Simulation summary

Compound  Space group  Case  Functional  Remark  Excess energy with respect to bulk at 0 K [eV per atom]  Excess energy normalized by the nominal surface area at 0 K [J/m^2]
Re  P63/mmc  free-standing 2.9 nm thick (0001) film, 13 atomic layers  PBEsol on rescaled r²SCAN geometries  not checked against measurements  0.188  2.98
Nb3Al  Pm-3n  free-standing 0.45 nm diameter [111] nanowire, 8 atoms per repeat, as Al2Nb6  RPBE on rescaled r²SCAN geometries  not checked against measurements; partly reconstructed from the ideal cut  2.029  2.03
TaP  I41md  free-standing 1.7 nm diameter [100] nanowire, 48 atoms per repeat, as Ta24P24  RPBE on rescaled r²SCAN geometries  not checked against measurements  0.498  2.13
Al1 Os1  Pm-3m  unsupported Ø 0.96 nm nanowire with [100] axial orientation, made, modeled as a periodic Al8Os8 cell of 16 atoms  PBEsol on rescaled r²SCAN geometries  not checked against measurements; partly reconstructed from the ideal cut  1.029  2.93
Al3 Os2  I4/mmm  suspended (001)-oriented film, 0.71 nm in thickness,, 5 atomic layers, Al termination top and bottom, bulk-truncated d_12(Al–Os) = 1.26 Å  RPBE on rescaled r²SCAN geometries  not checked against measurements  0.368  1.49